First-principles data

Hg1 Se1 Te1 Zn1 (space group P3m1, no. 156), Vac_{Se}⁰ defect, supercell size: 36 atoms / DFT-r2SCAN / avg. 1NN radial relaxation around the defect (+ outward, − inward) -0.367 Å / largest atomic shift in the host crystal 0.745 Å